Computed values

Task: estimate the r2SCAN on HSE06 geometries result for a carbon–vacancy defect pair (CB–VN) in h-boron nitride [P6₃/mmc] (at the measured lattice, charge +1, spin 1/2, about C2v symmetry, nucleus: B with 3 N at 1.42 to 1.44 Å, 4.59 Å from the atom with the most spin) (remark: in a test radical the isotropic part was over 25% off the all-electron value).
Answer: isotropic hyperfine parameter a for ¹¹B 7.91 MHz and b(¹¹B) (A∥ = a + 2b) 1.01 MHz